First-principles data

Crystal, Symmetry, Method, a [angstrom], c-axis lattice parameter [angstrom], Theoretical density [g/cc], Average nearest-neighbour interatomic distance [angstrom], Average distance from Fe to its 8 nearest neighbors [angstrom]
FeRu2Ta, P4/mmm, DFT-PBEsol, 3.843, 3.710, 13.30, 2.671, 2.671